Simulation summary

Q: What does HSEsol give for Cu₂TeBr₂ [Pmmm]?
A: The calculated band gap is 0.00 eV.

Task: estimate the r2SCAN+SOC result for Sn₃Si₅ [Pmm2].
Answer: volume 25.1 Å³ per atom